First-principles data

| formula | space group | functional | refractive index for 589 nm light polarised at an angle of 32° to the b-axis | refractive index at 589 nm at 45° to the c axis | refractive index at 589 nm in a direction 44° from the a axis |
|---|---|---|---|---|---|
| K2TlRuCl6 | P-1 | r²SCAN+rVV10 shifted to the HSE06 gap | 1.98 | 2.07 | 2.07 |